Computed values

According to r²SCAN, K₄PuO₅ (P1̄, no. 2) has a conduction-band density-of-states effective mass of 9.1 m₀, an effective density of states in the conduction band at 300 K of 6.9e+20 per cm³, an energy difference from the first conduction band to the next with the same spin of 0.03 eV, an E_CBM(opposite spin) − E_CBM of 0.73 eV, a mh of 33 m₀ and a m*_DOS,h of 11 m₀.
At the r²SCAN level, Li4Ba3P4 (Immm) shows a conduction-band density-of-states effective mass of 1.6 m₀, an effective density of states in the conduction band at 300 K of 5.2e+19 per cm³, an energy offset of the second conduction band from the first of 0.62 eV, a mh of 0.53 m₀, a m*_DOS,h of 1.3 m₀ and a Nv at 300 K of 3.6e+19 per cm³.
According to r2SCAN+U+rVV10, Cr(NH₃)₄(OH)Cl₂·2H₂O (P1̄, no. 2) has a conduction-band density-of-states effective mass of 5.7 m₀, an effective density of states in the conduction band at 300 K of 3.4e+20 per cm³, an energy difference from the first conduction band to the next with the same spin of 0.00 eV, an E_CBM(opposite spin) − E_CBM of 0.41 eV, a mh of 26 m₀ and a m*_DOS,h of 11 m₀.
According to r2SCAN+rVV10, In₄GaBr₅ (I4/m, no. 87) has a conduction-band density-of-states effective mass of 1.2 m₀, an effective density of states in the conduction band at 300 K of 3.5e+19 per cm³, an energy offset of the second conduction band from the first of 0.72 eV, a mh of 0.40 m₀, a m*_DOS,h of 0.97 m₀ and a Nv at 300 K of 2.4e+19 per cm³.
According to r2SCAN+rVV10, C₁₀H₁₄FN₅O₅ (P2₁, no. 4) has a conduction-band density-of-states effective mass of 12 m₀, an effective density of states in the conduction band at 300 K of 1.1e+21 per cm³, an energy offset of the second conduction band from the first of 0.00 eV, a mh of 8.8 m₀, a m*_DOS,h of 6.4 m₀ and a Nv at 300 K of 4.1e+20 per cm³.
At the r2SCAN+U+rVV10 level, Cs₂KMn₃Cl₉ (R3m, no. 160) shows a conduction-band density-of-states effective mass of 4.4 m₀, an effective density of states in the conduction band at 300 K of 2.3e+20 per cm³, an energy difference from the first conduction band to the next with the same spin of 0.03 eV, a mh of 7.7 m₀, a m*_DOS,h of 12 m₀ and a Nv at 300 K of 9.9e+20 per cm³.
According to r2SCAN+rVV10, Tl₃PmHo₂Se₆ (C2/m, no. 12) has a conduction-band density-of-states effective mass of 3.4 m₀, an effective density of states in the conduction band at 300 K of 1.6e+20 per cm³, an energy offset of the second conduction band from the first of 0.05 eV, a mh of 0.28 m₀, a m*_DOS,h of 0.30 m₀ and a Nv at 300 K of 4.2e+18 per cm³.
At the r2SCAN+rVV10 level, Ba(PF₆)₂ (P4̄m2, no. 115) shows a conduction-band density-of-states effective mass of 0.64 m₀, an effective density of states in the conduction band at 300 K of 1.3e+19 per cm³, an energy offset of the second conduction band from the first of 0.82 eV, a mh of 13 m₀, a m*_DOS,h of 19 m₀ and a Nv at 300 K of 2e+21 per cm³.
At the r2SCAN+U level, VSiO₃ (C2/c, no. 15) shows a conduction-band density-of-states effective mass of 0.46 m₀, an effective density of states in the conduction band at 300 K of 7.9e+18 per cm³, an energy difference from the first conduction band to the next with the same spin of 0.54 eV, a m*_DOS,h of 29 m₀, a Nv at 300 K of 4e+21 per cm³ and an energy separation to the next valence band of the same spin of 0.04 eV.
At the r²SCAN level, La2GeB2O8 (Pbcn) shows a conduction-band density-of-states effective mass of 1.2 m₀, an effective density of states in the conduction band at 300 K of 3.3e+19 per cm³, an energy offset of the second conduction band from the first of 0.00 eV, a mh of 3.7 m₀, a m*_DOS,h of 5.1 m₀ and a Nv at 300 K of 2.9e+20 per cm³.
At the r²SCAN level, CaHgO₂ (R3̄m, no. 166) shows a conduction-band density-of-states effective mass of 0.76 m₀, an effective density of states in the conduction band at 300 K of 1.7e+19 per cm³, an energy offset of the second conduction band from the first of 3.66 eV, a mh of 1.6 m₀, a m*_DOS,h of 2.8 m₀ and a Nv at 300 K of 1.2e+20 per cm³.
At the r²SCAN level, Cs₂TlSc₃F₁₂ (R3̄m, no. 166) shows a conduction-band density-of-states effective mass of 11 m₀, an effective density of states in the conduction band at 300 K of 9.8e+20 per cm³, an energy offset of the second conduction band from the first of 0.00 eV, a mh of 8.7 m₀, a m*_DOS,h of 16 m₀ and a Nv at 300 K of 1.6e+21 per cm³.
According to r²SCAN, K₂AsHF₆ (P1, no. 1) has a conduction-band density-of-states effective mass of 5.7 m₀, an effective density of states in the conduction band at 300 K of 3.4e+20 per cm³, an energy offset of the second conduction band from the first of 1.32 eV, a mh of 7.0 m₀, a m*_DOS,h of 8.4 m₀ and a Nv at 300 K of 6.1e+20 per cm³.
According to r2SCAN+rVV10, K3Na2I5 (Immm) has a conduction-band density-of-states effective mass of 0.32 m₀, an effective density of states in the conduction band at 300 K of 4.4e+18 per cm³, an energy offset of the second conduction band from the first of 1.00 eV, a mh of 2.7 m₀, a m*_DOS,h of 3.0 m₀ and a Nv at 300 K of 1.3e+20 per cm³.
At the r²SCAN level, Tl₂BaZnF₆ (R3̄, no. 148) shows a conduction-band density-of-states effective mass of 1.2 m₀, an effective density of states in the conduction band at 300 K of 3.1e+19 per cm³, an energy offset of the second conduction band from the first of 0.94 eV, a mh of 4.2 m₀, a m*_DOS,h of 6.9 m₀ and a Nv at 300 K of 4.5e+20 per cm³.
According to r2SCAN+U, Th2S3-type Ti2O3 (Pnma) has a conduction-band density-of-states effective mass of 5.0 m₀, an effective density of states in the conduction band at 300 K of 2.8e+20 per cm³, an energy difference from the first conduction band to the next with the same spin of 0.00 eV, a mh of 3.7 m₀, a m*_DOS,h of 3.8 m₀ and a Nv at 300 K of 1.9e+20 per cm³.